OH-terminated m-HfO2(-111) (terminal OH: 2.3 nm⁻², bridging OH: 2.3 nm⁻²), Hf atom (in Br2Hf; bonded to 2 Br, and to 3 O of the surface) of the adsorbed product of the step O-H* + O-HfBr3* → (O)2HfBr2* + HBr (earlier: HfBr4 binds at O-H and loses Br as HBr), adsorbate coverage of 0.76 per nm² / HSE06 ΔSCF on r2SCAN+rVV10 geometries (remark: not checked against measurements; the product may have lower forms; less sure for a transition metal in a compound) / core-level Hf 4f7/2 binding-energy shift (relative to Hf bonded to 4 Br in gaseous HfBr4): -2.65 eV